Simulation summary

| Formula | Space group | Case | Functional | Result |
|---|---|---|---|---|
| AsSCl | #11 | - | HSE06+D3 | calculated band gap 1.9 eV |
| Nb2VMn3 | #123 | +3% (110) biaxial strain, out-of-plane dimension fixed | HSE06 hybrid DFT | mean density of states in a window of roughly ±0.2 eV centred on EF 0.222 states/eV per atom; ΔE vs. the undeformed cell 39.22 meV/atom; half-trace of the in-plane stress tensor (compression negative) 14.91 GPa |
| Ga2BiSb | #115 | - | PET-OMAD-S (machine-learned potential) | volume 30 Å³ per atom |
| Cd3STe2 | #164 | - | vdW-DF-cx | volume 25 Å³ per atom |